- gaseous SiOI2, name: diiodooxosilicon: ωB97M-V//ωB97X-D3(BJ) O 2p weight in the hole orbital created by vertical ionization 63 %, I 5p weight in the hole orbital created by vertical ionization 35 %, root-mean-square orbital radius r_rms of the electron removed by vertical ionization 2.1 Å
- gaseous TiCl3(OtBu), name: (tert-butoxo)trichlorotitanium: ωB97M-V//ωB97X-D3(BJ) O 2p weight in the hole orbital created by vertical ionization 38 %, Cl 3p weight in the hole orbital created by vertical ionization 33 %, C 2p weight in the hole orbital created by vertical ionization 22 %, root-mean-square orbital radius r_rms of the electron removed by vertical ionization 2.3 Å
- gaseous n-C3F7OCH3, name: heptafluoropropyl methyl ether: ωB97M-V//ωB97X-D3(BJ) O 2p weight in the hole orbital created by vertical ionization 65 %, H 1s weight in the hole orbital created by vertical ionization 14 %, C 2p weight in the hole orbital created by vertical ionization 10 %, F 2p weight in the hole orbital created by vertical ionization 9 %, root-mean-square orbital radius r_rms of the electron removed by vertical ionization 1.4 Å
- gaseous SiCl(OMe)3, name: chlorotrimethoxysilane: ωB97M-V//ωB97X-D3(BJ) O 2p weight in the hole orbital created by vertical ionization 64 %, Cl 3p weight in the hole orbital created by vertical ionization 15 %, H 1s weight in the hole orbital created by vertical ionization 13 %, C 2p weight in the hole orbital created by vertical ionization 7 %, root-mean-square orbital radius r_rms of the electron removed by vertical ionization 2.1 Å
- gaseous hfac, name: the neutral radical of the hexafluoroacetylacetonato ligand: ωB97M-V//ωB97X-D3(BJ) O 2p weight in the hole orbital created by vertical ionization 73 %, C 2p weight in the hole orbital created by vertical ionization 14 %, F 2p weight in the hole orbital created by vertical ionization 6 %, C 2s weight in the hole orbital created by vertical ionization 4 %, root-mean-square orbital radius r_rms of the electron removed by vertical ionization 1.6 Å
- gaseous GaH2(OEt), name: ethoxodihydridogallium: ωB97M-V//ωB97X-D3(BJ) O 2p weight in the hole orbital created by vertical ionization 69 %, C 2p weight in the hole orbital created by vertical ionization 15 %, H 1s weight in the hole orbital created by vertical ionization 7 %, Ga 4p weight in the hole orbital created by vertical ionization 5 %, root-mean-square orbital radius r_rms of the electron removed by vertical ionization 1.4 Å
- gaseous Y(OMe)3, name: trimethoxoyttrium: ωB97M-V//ωB97X-D3(BJ) O 2p weight in the hole orbital created by vertical ionization 79 %, H 1s weight in the hole orbital created by vertical ionization 14 %, C 2p weight in the hole orbital created by vertical ionization 5 %, root-mean-square orbital radius r_rms of the electron removed by vertical ionization 2.7 Å
- gaseous CF3OCHF2, name: difluoromethyl trifluoromethyl ether: ωB97M-V//ωB97X-D3(BJ) O 2p weight in the hole orbital created by vertical ionization 65 %, F 2p weight in the hole orbital created by vertical ionization 29 %, root-mean-square orbital radius r_rms of the electron removed by vertical ionization 1.4 Å